Computed values

With r2SCAN, we obtain for KCuS in Pnma (remark: doubtful) a hole effective mass mh* harmonically averaged over directions of 0.980 mₑ.